First-principles data

Al$_{4}$Sb$_{3}$As in P-43m, Ir substituting for Al, an ordered alloy by HSE06 hybrid DFT => minimum stable charge state -1 e
amorphous In-Zn-O with In:Zn = 1:5, Zn atom (bonded to 4 O; 3.43 Å from the defect) at an O vacancy holding one H (charge +1; as H on metal; the missing O was bonded to 1 In and 3 Zn; nearest metals In at 2.0 Å, Zn at 2.1 Å, Zn at 2.3 Å, Zn at 3.1 Å and Zn at 3.2 Å) by r2SCAN meta-GGA (remark: not checked against measurements; a learned potential made the glass; without the cell's charged background, about 0.2 eV higher per unit of positive charge; with the core hole its sign may differ) => initial-state chemical shift of the Zn 1s binding energy from its mean in the defect-free film 0.05 eV, initial-state ΔBE(Zn 1s) vs. the same atom without the defect -0.13 eV
bare Ag(111) surface, ordered monolayer of the thiol C6HF5S (R-SH → RS* + ½ H2, R = pentafluorophenyl), 2.78 molecules per nm², 1 per cell by rev-vdW-DF2 (remark: this kind of calculation missed its lab check; without the metal adatoms that real thiolates bind; such changes were mostly too negative) => Φ$_{coated}$ − Φ$_{uncoated}$ 0.72 eV
the gas-phase dissociative electron attachment e⁻ + Mg(NH2)(NHtBu) → Mg(NH2)⁻ + NHtBu by r2SCAN-D4//ωB97X-D3(BJ) (remark: not checked against measurements) => 0 K thermochemical threshold energy 2.15 eV
Ti2CN in I41/amd, Pd migration by the vacancy mechanism, an ordered alloy, on Ti's site, paired with a vacancy of Ti by PBEsol on r2SCAN geometries (remark: the same calculation in r2SCAN missed its lab check; diffusion in real samples may be far faster) => Q with thermal equilibrium vacancies (relative to bulk Ti) 9.61 eV
ZnInGaO$_{4}$ in R3m, Ag substituting for Ga, ordered model, neutral, 1e20 defects/cm³ by r2SCAN + T-matrix and Boltzmann transport (remark: this method missed its lab check; the real, disordered material conducts heat much less well) => lattice thermal conductivity perpendicular to the c axis at 300 K 20.9 W/m·K, lattice contribution to the thermal conductivity in the c direction at 300 K 15.3 W/m·K
gaseous Cr(C10H9)2 (C10H9 has SMILES Cc1cc2cccc[c-]2c1), from the crystal with space group P21/c, 2 formula units per primitive cell by rev-vdW-DF2 => μ 0.00 D, lowest harmonic vibrational frequency 15 cm⁻¹, average Cr–C bond length 2.289 Å
amorphous In-Ga-Zn oxide (In:Ga:Zn = 1:3:6), O atom (of those within 4 Å) whose 1s level changes most at an O vacancy (charge +2) by LAK with a full core hole on r2SCAN geometries (remark: such values missed their lab check; a learned potential made the glass; some sites aren't minima in HSE06; most sites include a lasting rearrangement of the glass) => normalized first moment of the O K-edge absorption spectrum over 528–548 eV (1 eV broadening, calibrated to the measured ZnO peak, 37-site average) 538.51 eV, O K-edge XANES centroid energy (min. of 37 sites, range 528–548 eV, broadening 1 eV, calibrated to the expt. ZnO peak) 538.09 eV, centre of gravity of the oxygen K-edge X-ray absorption from 528 to 548 eV, with 1 eV broadening and the energy scale set by the measured ZnO peak, largest of 37 site values 539.01 eV, 1σ(E$_{centroid}$) for O K-edge XAS over 37 sites 0.22 eV, site-averaged O K-edge NEXAFS centroid for the 4 atoms with a first coordination shell of 2 Ga and 1 Zn (528–548 eV window, 1 eV broadening, calibrated to the experimental peak position of ZnO) 538.71 eV, site-averaged O K-edge NEXAFS centroid for the 3 atoms with a first coordination shell of 2 Ga and 2 Zn (528–548 eV window, 1 eV broadening, calibrated to the experimental peak position of ZnO) 538.26 eV
clean Al(111) surface, Cu atom (in C5H7CuO2; bonded to O, and to 3 Al of the surface) of the adsorbed product of the step Cu(acac)2 → Cu(acac)* + acac*, coverage 0.91 per nm² by RPBE ΔSCF on r2SCAN+rVV10 geometries (remark: its lab check passed, but had no case like this; its calibration, in a metal, may not carry over; the product may have lower forms; less sure for a transition metal in a compound) => Cu 2p3/2 BE (vs. E$_{F}$, one-point calibration to experiment) 932.99 eV
near-interface N_O in an a-HfO$_{2}$/a-InGa$_{3}$Zn$_{2}$O$_{8}$ stack, 2.3 Å into the amorphous InGa3Zn2O8 from interface 1 by HISS (remark: one site in one model; the glass itself may hold the carrier; includes a wider rearrangement of the stack; its depth differs with its charge; the same calculation in HSE06 missed its lab check) => E(+4/+1) − E$_{V}$, with E$_{V}$ of amorphous InGa$_{3}$Zn$_{2}$O$_{8}$ 2.85 eV
nitrided SiO$_{2}$/Si$_{0.75}$Ge$_{0.25}$(110) (strained to Si), Si atom (bonded to 2 Si at 2.34 to 2.38 Å and 1 Ge at 2.40 Å; 0.0 Å from the defect's centre; 0.3 Å into the Si0.75Ge0.25 from the interface) at a Si dangling bond (backed by two Si and one Ge) (charge -1; 0.3 Å into the Si0.75Ge0.25 from the interface) in a stack by PBEsol ΔSCF on HSE06 geometries (remark: atoms' shifts narrowly missed their lab check; one small model of the interface; the frozen core made Si's shifts 12% too large in test molecules) => Si 2p binding energy shift referenced to the average in the interior of defect-free Si$_{0.75}$Ge$_{0.25}$ -1.28 eV, Si 2p binding energy shift due to initial-state effects, relative to the line averaged over the Si$_{0.75}$Ge$_{0.25}$ interior before the defect is introduced -1.35 eV, core-hole screening term in the silicon 2p photoemission shift from the mean line inside the Si$_{0.75}$Ge$_{0.25}$ before the defect is introduced 0.07 eV
monoclinic ZrO$_{2}$, Sc substituting for Zr paired with a H interstitial, charge +1, spin 1/2, about C1 symmetry, nucleus: Zr with 7 O at 2.02 to 2.29 Å, 2.18 Å from the atom with the most spin by HSE06 hybrid DFT (remark: a lower, rearranged state exists; the isotropic part is numerically unsure by about 3 MHz; the isotropic part lacks core polarization) => smallest-magnitude principal value of the ⁹¹Zr hyperfine tensor 10.5 MHz, intermediate-magnitude principal value of the ⁹¹Zr hyperfine tensor 11.4 MHz, A(⁹¹Zr) principal value (largest in magnitude) 12.5 MHz
α-cristobalite SiO2(101) with 4.9 single silanols per nm², surface O atom (bonded to Si, and to Cr of the adsorbate; 0.1 Å above the adsorbate-free surface's top heavy atom) beside the adsorbed product of the step O-CrO2Cl* + H2O → O-CrO2(OH)* + HCl (earlier: CrO2Cl2 binds at O-H and loses Cl as HCl), coverage 0.61 per nm² by r2SCAN+rVV10 (remark: the product may have lower forms) => bond length d(O-Si) 1.63 Å, bond length between surface O and adsorbate Cr 1.75 Å
amorphous phase of In-Ga-Zn-O with 1:2:1 cation stoichiometry, O atom (bonded to 1 In and 2 Ga; 3.88 Å from the defect) at interstitial H (charge -1; as H on metal; nearest metals Zn at 1.6 Å, Zn at 1.8 Å, Zn at 2.9 Å, In at 3.3 Å and Ga at 3.5 Å) by HSE06 on r2SCAN geometries (remark: such values missed their lab check; a learned potential made the glass; usually not the lowest form at this charge; includes a lasting rearrangement of the glass) => ¹⁷O C_Q 5.11 MHz
hafnon (HfSiO$_{4}$), Si on the Hf site paired with Ti substituting for Hf, charge -1, spin 1/2, about Cs symmetry, nucleus: O with 1 Si at 1.63 Å, 1 Ti at 2.11 Å and 1 Hf at 2.23 Å, 2.11 Å from the atom with the most spin, mean of 2 alike by PBEsol on HSE06 geometries => ¹⁷O isotropic hyperfine coupling constant 4.51 MHz, uniaxial hyperfine constant b of the oxygen-17 nucleus (A∥ = a + 2b) -0.47 MHz, ¹⁷O C$_{Q}$ -2.94 MHz, Voronoi atomic spin population ρ 0.000 electrons
clean wz-ZnO(10-10) surface, C atom (in C2H3O2; bonded to 3 H and C) of reacted acetic acid (split into C2H3O2 (on Zn) and H (on O)), coverage 0.75 per nm² by PBEsol ΔSCF on r2SCAN+rVV10 geometries (remark: not checked against measurements; other products may be lower) => C 1s binding energy minus that of C bonded to 3 H and C in gaseous AcOH -1.21 eV
Al$_{2}$O$_{3}$ on gallium-terminated (001) GaAs, O atom (bonded to 2 Ga at 1.82 to 1.97 Å and 1 Al at 1.84 Å; 1.8 Å from the defect's centre; 0.3 Å into the amorphous Al2O3 from the interface) at a Ga dangling bond (backed by two As and one O) (charge +1; 0.9 Å into the GaAs from the interface) in a stack by PBEsol ΔSCF on HSE06 geometries (remark: atoms' shifts narrowly missed their lab check; one small model of the interface) => ΔE$_{B}$(O 1s) referenced to the average line position inside the a-Al$_{2}$O$_{3}$ layer without the defect -0.48 eV, initial-state component of the O 1s binding-energy shift, referenced to the average peak position inside the pristine a-Al$_{2}$O$_{3}$ 0.81 eV, total minus initial-state O 1s BE shift, both measured from the mean line inside the amorphous Al$_{2}$O$_{3}$ with the defect absent -1.29 eV
adsorbate-free MgO(100), reaction Si2Cl6 → SiCl3* + SiCl3* (dissociative adsorption; SiCl3 = trichlorosilyl), 1.41 nm² cell by RPBE//r2SCAN+rVV10 (remark: not checked against measurements) => reaction energy relative to the separated reactants 0.32 eV
metathesis reaction Sc(C$_{2}$H$_{5}$)Cl$_{2}$ + Zn(C$_{2}$H$_{5}$)$_{2}$ → Sc(C$_{2}$H$_{5}$)$_{2}$Cl + Zn(C$_{2}$H$_{5}$)Cl in the gas phase by PBE0-D3(BJ)//ωB97X-D3(BJ) (remark: not checked against measurements) => ΔH$_{rxn}$ at 298 K 60.8 kJ/mol
tetragonal rutile SnO$_{2}$, Sc substituting for Sn, charge +1, spin 1, about C2v symmetry, nucleus: Sn with 6 O at 2.06 to 2.08 Å, 3.61 Å from the atom with the most spin, mean of 4 alike by r2SCAN on HSE06 geometries => Voronoi atomic spin population ρ -0.001 electrons
amorphous phase of In-Ga-Zn-O with 5:1:3 cation stoichiometry, O atom (bonded to 2 In and 2 Zn at 1.97 to 2.20 Å), defect-free, quenched sample 6 by r2SCAN meta-GGA (remark: such values missed their lab check; a learned potential made the glass) => ¹⁷O C_Q 2.18 MHz, η$_{Q}$ 0.81
Ta in Im-3m, vacancy-assisted Li migration, on Ta's site, paired with a vacancy of Ta by optB86b-vdW on r2SCAN geometries (remark: the same calculation in r2SCAN missed its lab check on differences between solutes) => Q with thermal equilibrium vacancies 3.76 eV, activation energy of diffusion at a fixed vacancy concentration 0.57 eV
HfZrO$_{4}$ in Pc, Si substituting for Hf paired with W substituting for Hf, polar orthorhombic phase, Hf and Zr in alternate (001) planes, charge -1, spin 3/2, about C1 symmetry, nucleus: Zr with 7 O at 2.06 to 2.30 Å, 3.34 Å from the atom with the most spin by PBEsol on HSE06 geometries => Voronoi atomic spin population ρ 0.026 electrons
zincblende CdTe, Ru substituting for Cd, net spin 0 μB at charge +2 and 1 μB at charge +1 by HISS (remark: such values missed their lab check) => luminescence band width at 0 K for capture of an electron by the defect with charge +2 0.13 eV
reaction Ru(tmm)(CO)3* + O* → Ru(CO)3* + CH2C(CH2)CH2O* on Ru(10-11), tmm: trimethylenemethane by harmonic transition-state theory on r2SCAN+rVV10//rev-vdW-DF2 (remark: the same calculation in rev-vdW-DF2 missed its lab check on barriers; a ligand is bound by another atom than usual; only an estimate, as no saddle converged) => common logarithm of the rate constant of the back reaction in s⁻¹ per site, at 300 °C and unit coverages 1.8
S-substituted InSb (F-43m, 3.12% S occupancy on the Sb site, 4.5×10²⁰ cm⁻³), periodic array of neutral dopants, at the undoped r2SCAN+rVV10 lattice, no spin-orbit coupling by HSE06 on r2SCAN geometries (remark: not checked against measurements) => v$_{doped}$/v$_{undoped}$ (band velocity at the Fermi surface, supercell folding corrected) 0.99, band-unfolding weight on the Fermi surface 90 %, S-projected weight of the band at E$_{F}$ 3.7 %, projected weight of the undoped band on the atom to be replaced, at the Fermi surface 1.5 %
loss of one H atom from adsorbed CHCHCHCHCHC to the Al/Ru-terminated RuAl(110) surface, leaving CCHCHCHCHC* and H* by harmonic transition-state theory on rev-vdW-DF2 (remark: this method missed its lab check on barriers) => log10 k$_{fwd}$ (s⁻¹) at 200 °C 10.3, log10 k$_{fwd}$ (s⁻¹) at 300 °C 10.9, log10 k$_{fwd}$ (s⁻¹) at 400 °C 11.3, common logarithm of the rate constant of the back reaction in s⁻¹ per site, at 300 °C and unit coverages 6.9
Si$_{0.5}$Ge$_{0.5}$(100) dimer row with OH on Si and H on Ge in every dimer, alternating side to side, band of the Si-O stretch of OH bonded to Si (mixed with the motion of the slab's own bonds; bend of OH bonded to Si; 2 modes per cell) at the reacting site after the step O-H* + HfCl4 → O-HfCl3* + HCl, 1.2 nm² cell by r2SCAN+rVV10 (remark: one random arrangement of the alloy; the product may have lower forms) => mean harmonic wavenumber weighted by IR intensity 896 cm⁻¹, harmonic freq. (deuterated, H → D) 848 cm⁻¹
the reaction Ti(CH3CH(CH3)O)4* → Ti(CH3CH(CH3)O)3* + CH3CH(CH3)O* on Si-terminated C54-TiSi2(111) precovered with 2.8 CH3CH(CH3)O per nm², 1.82 nm² cell by r2SCAN+rVV10//rev-vdW-DF2 (remark: the same calculation in rev-vdW-DF2 missed its lab check on clean surfaces' barriers; the surface itself rearranges; the search may have missed a lower arrangement of the layer; it binds differently on the clean surface) => ΔΔE_TS (covered − clean, each vs. gas phase) 0.84 eV
H-covered Ge(001)-2×1, reaction SnH4(g) + H* → SnH3* + H2(g) (exchange with a surface group; the two bonds swap partners) at a surface Ge atom, 2.56 nm² cell by r2SCAN+rVV10 (remark: not checked against measurements) => forward reaction barrier from the adsorbed state 1.65 eV, ΔE$_{TS}$ with reactants at infinite separation as reference 1.41 eV, reverse barrier from the adsorbed products 2.08 eV, maximum uphill energy along the full pathway through desorption, from any state to any later one 1.65 eV
abstraction reaction of Al(CH$_{3}$CH(CH$_{3}$)O)(CH$_{3}$)$_{2}$ with O in the gas phase, yielding Al(CH$_{3}$CH(CH$_{2}$)O)(CH$_{3}$)$_{2}$ and OH by r2SCAN-D4//ωB97X-D3(BJ) => ΔH$_{rxn}$ at 298 K -26.4 kJ/mol
amorphous In-Zn-O with In:Zn = 1:2, O atom (bonded to 4 In; 4.00 Å from the defect) at an O vacancy with one H 2.4 Å away (charge -1; as H on metal; the missing O was bonded to 2 In and 2 Zn; the metals nearest to the vacant site are In at 1.8 Å, Zn at 2.2 Å, In at 2.4 Å, Zn at 2.4 Å and Zn at 3.5 Å) by r2SCAN meta-GGA (remark: not checked against measurements; a learned potential made the glass; it may ionize in a larger cell; metals trap two of the electrons, and in HSE06 such forms are almost never as stable as charge +1; without the cell's charged background, about 0.2 eV higher per unit of positive charge; with the core hole its sign may differ) => initial-state chemical shift of the O 1s binding energy from its mean in the defect-free film -0.55 eV, initial-state ΔBE(O 1s) vs. the same atom without the defect -0.20 eV